DFT results

With mBEEF, we obtain for NbTiMn4 (space group No. 216) (constrained to the HfTiMn4 lattice) (remark: doubtful) a total magnetic moment per atom of 0.89 μB/atom.
Calculations on Mg2Mn5STe6 (space group No. 160) with r²SCAN (remark: not the ground state) yield a total magnetic moment per atom of 1.79 μB/atom.
With r2SCAN+SOC, we obtain for B2 CoSi a total magnetic moment per atom of 0.46 μB/atom.
With GGA-PBEsol, we obtain for ScNi5 (space group No. 65) a total magnetic moment per atom of 0.16 μB/atom.
With r²SCAN, we obtain for CrAuTe4 (space group No. 10) (remark: not the ground state) a total magnetic moment per atom of 0.50 μB/atom.
Calculations on LaMn2Ga2 (space group No. 139) with GGA-PBEsol (remark: not the ground state) yield a total magnetic moment per atom of 0.96 μB/atom.
With LAK, we obtain for Zr4WCr (space group No. 123) a total magnetic moment per atom of 0.32 μB/atom.
Calculations on CrAlSe3 (space group No. 36) with HLE17 yield a total magnetic moment per atom of 0.60 μB/atom.
Calculations on BaNi3Ag2 (space group P6/mmm) (on the lattice of BaPt3Ag2) with vdW-DF2 yield a total magnetic moment per atom of 0.15 μB/atom.
With r²SCAN, we obtain for Mn2N (space group No. 58) a total magnetic moment per atom of 1.67 μB/atom.
Calculations on MnAl (space group Pm-3m) (+0.8% biaxial strain in the (110) plane) with DFT-LDA yield a total magnetic moment per atom of 0.90 μB/atom.
With rVV10, we obtain for Mo2PdTe3Se3 (space group No. 146) (remark: doubtful) a total magnetic moment per atom of 0.06 μB/atom.
With r²SCAN, we obtain for ordered EuSe0.5Te0.5 (space group No. 59) a total magnetic moment per atom of 3.50 μB/atom.
Calculations on Fe2Co3Ge (space group No. 164) (uniaxial strain ∥ [0001]: -1%) with PBEsol+SOC yield a total magnetic moment per atom of 1.67 μB/atom.
With DFT-LDA, we obtain for MnNiTe4 (space group P2/m) a total magnetic moment per atom of 0.43 μB/atom.
With DFT-LDA, we obtain for NiZnSi (space group No. 47) (constrained to the NiZnGa lattice) a total magnetic moment per atom of 0.00 μB/atom.